Calculated properties

sulfur–niobium neutral-atom pair in isolation, state: lowest found, ratio: interaction energy / unscreened nuclear repulsion energy by scalar-relativistic r2SCAN (remark: not checked against measurements) -> V(r)/[Z₁Z₂e²/(4πε₀r)] at a separation of 1.1 Å 0.00832, V(r)/[Z₁Z₂e²/(4πε₀r)] at a separation of 1.2 Å 0.00576, V(r)/[Z₁Z₂e²/(4πε₀r)] at a separation of 1.3 Å 0.00383, V(r)/[Z₁Z₂e²/(4πε₀r)] at a separation of 1.4 Å 0.00237, V(r)/[Z₁Z₂e²/(4πε₀r)] at a separation of 1.5 Å 0.00127, V(r)/[Z₁Z₂e²/(4πε₀r)] at a separation of 1.6 Å 0.000450
GaP, B_{Ga} center, N_defect = 1E+20 cm-3, zero defect charge by HSE06 (partly with r2SCAN force constants) + T-matrix and Boltzmann transport (remark: the same calculation in r2SCAN missed its lab check) -> κ_lat at 300 K with the defects modeled as pure mass disorder 75.3 W/m-K, lattice thermal conductivity at 300 K with defect scattering from force-constant changes only 79.9 W/m-K
Ti-decorated Σ11 (113)[1-10] STGB of FCC Cu, substitutional (Cu replaced), solute loading 4.72 atoms per nm² by r²SCAN -> shortest titanium-copper distance 2.54 Å, Bader charge of the Ti solute 1.39 e, extra boundary-normal displacement of the grains compared with the clean boundary (positive = expansion) 0.17 Å
gas-phase dissociative ionization e⁻ + ZnEt(CF3) → Zn(CF3) + C2H5⁺ + 2 e⁻ by r2SCAN-D4//ωB97X-D3(BJ) (remark: not checked against measurements) -> thermodynamic threshold energy at 0 K 10.93 eV
Al(CH3CH(CH2)CH3)Cl2 adsorbed at the (100) face of RuAl with Al termination by detailed balance with unit sticking on r2SCAN+rVV10//rev-vdW-DF2 (remark: the same calculation in rev-vdW-DF2 missed its lab check on binding energies) -> log10 k_des (s⁻¹) at 200 °C -7.1, log10 k_des (s⁻¹) at 300 °C -2.6, log10 k_des (s⁻¹) at 400 °C 0.4
reduced-density amorphous InGaZnO4 (ρ = 4.75 g cm⁻³), O atom (bonded to 1 In and 2 Ga; 3.17 Å from the defect) at interstitial H (charge +1; as a hydroxyl; nearest metals Ga at 2.5 Å, Ga at 2.7 Å, In at 2.8 Å, Ga at 3.3 Å and Ga at 3.9 Å) by LAK on r2SCAN geometries (remark: such values missed their lab check; a learned potential made the glass; includes a lasting rearrangement of the glass) -> ¹⁷O NMR quadrupolar coupling parameter C_Q 5.27 MHz
O-deficient site (V_O) with added N close to the a-Al2O3/a-InGaZn4O7 interface, distance from interface 1 into the amorphous InGaZn4O7: 6.4 Å by HISS (remark: one site in one model; includes a wider rearrangement of the stack; not checked against measurements) -> binding energy with respect to atomic N (positive = exothermic binding), q = +1 → +1 3.51 eV
freestanding (111)-oriented cubic Fm-3m HfO2 thin film with a thickness of 5 cation layers, at -3% biaxial strain, bare, held to its symmetry by PBEsol on r2SCAN+rVV10 geometries (remark: not checked against measurements) -> energy of the corresponding bulk at the same strain with respect to unstrained monoclinic (P21/c) bulk 264.1 meV per cation
Ru(0001) slab with an ordered (2×2) overlayer of O adatoms in threefold hcp positions (¼ monolayer), surface O atom (bonded to 2 Ru, and to Hf of the adsorbate; 0.5 Å above the adsorbate-free surface's top heavy atom) beside intact adsorbed HfI4, θ = 0.99 nm⁻² by r2SCAN ΔSCF on r2SCAN+rVV10 geometries (remark: its lab check passed, but had no case like this; partly dissociated, with a bond stretched by over 18%; a bond of the surface opens) -> EB(O 1s) (EF = 0, calibrated to one experimental line) 529.98 eV
the gas-phase dissociative ionization e⁻ + BH2F → BH2⁺ + F + 2 e⁻ by ωB97M-V//ωB97X-D3(BJ) (remark: not checked against measurements) -> thermodynamic threshold energy at 0 K 15.47 eV
dissociation of Ir(hfac)(CO)* into Ir(CO)* and hfac* on Ir(211), hfac: hexafluoroacetylacetonate by optB88-vdW//rev-vdW-DF2 (remark: the same calculation in rev-vdW-DF2 missed its lab check; no saddle was found on the path) -> top of the proposed energy profile, referenced to the adsorbed reactant 0.17 eV
polar orthorhombic (Pca21) ZrO2 with Ti on 6.25% of the cation sites, in-plane cell vectors of the polar phase's (001) plane scaled by 0% biaxial strain, own orientation of lowest energy, one special quasi-random Zr30Ti2O64 cell by r²SCAN (remark: not checked against measurements) -> shortest cell edge in the pseudocubic setting 5.053 Å, intermediate pseudocubic lattice parameter 5.085 Å, pseudocubic long-axis length 5.288 Å
H-covered InP(001)-2×2, reaction In(CH3)3(g) + H* → In(CH3)2* + CH4(g) (exchange with a surface group; the molecule's C atom bonds to the surface group's H atom, and the rest of the molecule stays on the surface) at a surface P atom, one H on each dimer, 1.39 nm² cell by HSE06-D3(BJ)//r2SCAN+rVV10 (remark: not checked against measurements) -> Ea (relative to the adsorbed state) 1.05 eV, transition-state energy relative to the separated reactants -0.11 eV, barrier for the back reaction of the adsorbed products 1.33 eV
β-Si3N4 (0001) with surface densities of 6.0 nm⁻² for NH2 and 6.0 nm⁻² for NH, surface N atom (bonded to 2 H and Si, and to Ti of the adsorbate; donating 2 H bonds to N; level with the adsorbate-free surface's top heavy atom) beside intact adsorbed TiBr4, θ = 0.67 nm⁻² by r2SCAN ΔSCF on r2SCAN+rVV10 geometries (remark: its lab check passed, but had no case like this) -> N 1s core ionization energy (relative to the vacuum level of the surface with no adsorbate, calibrated using one experimental peak) 402.68 eV, ΔEB(N 1s) relative to the substrate line 2.26 eV, initial-state component of the N 1s binding energy shift with respect to the substrate line 2.02 eV, N 1s final-state shift vs. the substrate line 0.24 eV
arsenic–strontium neutral-atom pair in isolation, pair energy minus the sum of the isolated-atom energies, lowest state found by scalar-relativistic CCSD(T) (remark: not checked against measurements) -> two-body interaction energy at 1.5 Å separation 22.73 eV, two-body interaction energy at 1.6 Å separation 15.65 eV, two-body interaction energy at 1.8 Å separation 7.381 eV, two-body interaction energy at 2 Å separation 3.080 eV, two-body interaction energy at 2.2 Å separation 0.970 eV, two-body interaction energy at 2.4 Å separation -0.056 eV
HfO2 in the tetragonal P42/nmc structure with Sm replacing 18.8% of the cations, charge-balanced by vacancies on 4.69% of the O sites, zero pressure, one Hf26Sm6O61 SQS by r2SCAN+rVV10 (remark: the tetragonal cell is distorted, and is tetragonal only on average; nearer to cubic than to tetragonal) -> V per cation 34.04 Å3
Rh by TASK (remark: not checked against measurements) -> areal ballistic conductance for transport normal to the (001) plane 2.42 ×10¹⁵ S/m², areal ballistic conductance for transport normal to the (110) plane 2.36 ×10¹⁵ S/m², areal ballistic conductance for transport normal to the (111) plane 2.25 ×10¹⁵ S/m², direction-averaged specific Sharvin conductance 2.36 ×10¹⁵ S/m²
bixbyite Dy2O3, Cl_{O} center by HSE (remark: a lower state may be missing; a charge may not be stable; a further charge may be stable; this method missed its lab check) -> lowest charge state that is stable -1 e
Si, (V_{Si}–Te_{Si}) defect complex, charge -1, spin 1/2, about Cs symmetry, nucleus: Te with 3 Si at 2.62 to 2.64 Å, part of the defect, 3.32 Å from the atom with the most spin by DD-PBE0 on HSE06 geometries -> site spin magnetisation (Voronoi-cell integration) 0.019 electrons
Si0.5Ge0.5(100)-(2×1), with one F on each dimer atom, etch step (*Ge)2(*SiF)GeF + HF(g) → (*Ge)2GeF2 + *SiHF (HF breaking the Ge-Si dimer bond), 1.22 nm² cell by r2SCAN+rVV10 (remark: not checked against measurements; one random arrangement of the alloy) -> E_ads before reaction (negative = bound) -0.47 eV, ΔE_rxn (separated reactants → product) -0.91 eV
amorphous SiO2, one Xe atom, at one cell's bottleneck, in a ring of 7 Si and 7 O atoms, centred 2.07 Å from the nearest atom of the undisturbed glass, closest contact Xe to O 2.79 Å by r2SCAN on r2SCAN+rVV10 geometries (remark: not checked against measurements; a learned potential made the glass) -> Ea for permeation (highest transition state on the easiest route through the glass vs. the free gas) 3.14 eV, overall diffusion barrier along the optimal minimum-energy path (MEP) through the glass, referenced to the lowest-energy site 2.94 eV
amorphous InZnO_x (In/Zn = 1/1), O atom (neighbours Zn at 2.02 Å (which has 4 O), Zn at 2.02 Å (4 O), Zn at 2.06 Å (4 O), In at 2.14 Å (4 O); 2.36 Å from the defect) at an O vacancy (charge +1; the missing O was bonded to 2 In and 2 Zn; nearest metals Zn at 1.9 Å, In at 2.0 Å, In at 2.1 Å, Zn at 2.3 Å and Zn at 3.1 Å) by LAK on r2SCAN geometries (remark: a learned potential made the glass; it may ionize in a larger cell; this form is never the stable one in HSE06) -> site-projected s spin magnetisation (PAW sphere) 0.006 electrons, p spin population ρp inside the atom's PAW sphere 0.047 electrons
the gas-phase dissociative ionization e⁻ + Ir(O)H → IrO⁺ + H + 2 e⁻ by r2SCAN-D4//ωB97X-D3(BJ) (remark: not checked against measurements) -> thermodynamic threshold energy at 0 K 12.48 eV
ZnSe [No. 216], three-layer (111) twin lamella, both interfaces combined, period 59 Å by TASK on r2SCAN geometries (remark: not checked against measurements; a shift away from the gap comes only from the repetition) -> calculated BGN -0.005 eV, ΔEv relative to the perfect crystal 0.004 eV, ΔEc relative to the perfect crystal (positive = higher in energy) 0.009 eV